| Crystal | Case | Theory | Remark | Molecular adsorption energy, E(surface + molecule) − E(surface) − E(molecule) [eV] |
|---|---|---|---|---|
| pristine Ru(0001) | tricarbonyl(trimethylenemethane)ruthenium adsorbed on a full inhibitor layer of pyridine (bound by pyridine → pyridine*; 2.5 per nm²), lateral cell area: 1.57 nm² | rev-vdW-DF2//r²SCAN+rVV10 | not checked against measurements | -0.54 |
| amorphous SiO2 surface bearing 4.1 OH groups per nm² | Mo(C6H6)2 adsorbed on a full inhibitor layer of (dimethylamino)trimethylsilane (bound by SiMe3(NMe2) + H* → SiC3H9* + C2H7N; 2.8 per nm²), lateral cell area: 1.45 nm² | optB88-vdW//r²SCAN+rVV10 | not checked against measurements; a structure isn't fully relaxed; one patch of a glass that a learned potential made; the slab has a lower form | -0.81 |